Simulation summary

At the ωB97X-D3(BJ) level, gaseous SeO2⁺ (doublet, cation of: selenium dioxide) shows a zero-point vibrational energy (ZPVE) of 0.132 eV.

According to ωB97M-V/SMD//B3LYP-D4, the H$_2$O$_2$-induced oxidation in water of the Ge–Si linkage in a Ge(SiH$_3$)(OH)$_2$–SiH$_3$ cluster representing SiGe (2 further explicit waters, etchant at 1 mol/L, multistep oxidation) (remark: this method missed its lab check) has a ΔE$_{elec}$ of the product complex vs. separated reactants of -501.5 kJ/mol.

At the LC-ωPBE level, a dangling-bond center P2O≡In• near the interface between Al$_2$O$_3$ and an In-terminated InP(001) substrate (0.4 Å into the InP from interface 2, the lower cation-terminated (001) face of InP against Al2O3, total charge 0, reaction: In• + H2 → In-H + H) (remark: one path at one site in one model; the released atom ends up bonded, not free; an end point may not be fully relaxed; may include a change elsewhere in the stack; not checked against measurements) shows an asymptotic reaction energy (separated reactants to separated products) of 1.57 eV.

At the r2SCAN-D4//PBE0-D3(BJ) level, the gas-phase reaction TiCl3(StBu) → TiCl3 + StBu (remark: not checked against measurements) shows a bond dissociation enthalpy at 298 K of 288.2 kJ/mol.

At the transition-state theory on RPBE level, an individual Pt atom on the (0001) surface of Co (remark: the same calculation in r2SCAN+rVV10 missed its lab check on barriers) shows an adatom hop rate per path along the easy diffusion direction at 25 °C of 5e+09 s⁻¹, an adatom hop rate per path along the easy diffusion direction at 100 °C of 1.6e+10 s⁻¹ and an adatom hop rate per path along the easy diffusion direction at 250 °C of 6e+10 s⁻¹.

According to ωB97M(2)//PBE0-D3(BJ), the gas-phase reaction AsCl3 + HF → AsFCl2 + HCl has a molar enthalpy of reaction, Δ_rH_m, at 298 K of -2.3 kJ/mol.

According to r2SCAN+rVV10, one Xe atom in amorphous SiOCN with 11% H (modelled as Si40O40N18C10H14) (at one cell's lowest site, centred 3.18 Å from the nearest atom of the undisturbed glass, closest contact Xe to H 3.20 Å, at rest) (remark: the glass is a bond-switching model) has a net Bader charge of the xenon atom of 0.03 e, a maximum atomic displacement of the glass of 0.02 angstrom and a glass deformation energy E$_{def}$ of 0.00 eV.

According to r2SCAN+rVV10, the reaction Si-Si + HF → Si-F + H-Si of one molecule with one Si-Si bond in SiOₓ glass (x = 1.5, simulated as Si$_{44}$O$_{66}$) (at one 2.42 Å bond picked for a low transition state, with the attacked Si bonded to 2 O and 2 Si, and the leaving Si to 2 O and 2 Si at angles of 101°, 105° and 125° to the bond) (remark: the glass is a bond-switching model; other bonds change too) has a transition-state ΔZPE with respect to the free molecule and the bare glass of -0.06 eV.

At the ωB97M-V//r2SCAN+rVV10 level, Ti(NMe2)4 adsorbed on bare amorphous InGaZnO4 (coverage 0.86 per nm², intact) (remark: not checked against measurements; one small patch, and a learned potential made the glass; at best metastable, as a reacted form is lower in r2SCAN+rVV10) shows an E$_{ad}$ (negative values indicate attraction to the surface) of -3.51 eV.

At the r2SCAN+rVV10 level, MoF$_6$ adsorbed on chlorinated rutile TiO$_2$(110) with 2.6 terminal and 2.6 bridging Cl per nm² (coverage 0.87 per nm², intact) shows a closest bonding distance of adsorbate F to surface Ti of 2.30 angstrom and a largest-magnitude change in Mo-F bond length on adsorption (signed) of 0.059 angstrom.

According to ωB97M-V//ωB97X-D3(BJ), the gas-phase reaction NH3 + SiH(OSiH3)3 → H2 + Si(NH2)(OSiH3)3 (second reactant: a molecular model of a hydride; surface modeled: silica) (remark: not checked against measurements) has a H(products) − H(reactants) at 298 K of -64.2 kJ/mol, a reaction Gibbs energy Δ$_r$G at 100 °C and 1 bar of -58.5 kJ/mol, a reaction Gibbs energy Δ$_r$G at 200 °C and 1 bar of -57.4 kJ/mol, a reaction Gibbs energy Δ$_r$G at 300 °C and 1 bar of -56.7 kJ/mol and a reaction Gibbs energy Δ$_r$G at 400 °C and 1 bar of -56.2 kJ/mol.

According to G0W0@r2SCAN + r2SCAN relaxation energies, Zn$_{\mathrm{i}}$ in C-type Dy$_2$O$_3$ (remark: a lower state may be missing; a charge may not be stable; the host's gap may be too narrow; not converged with the cell's size; not checked against measurements; 4f levels left out) has a charge-state transition level (-1/-2) referenced to the VBM of 5.45 eV.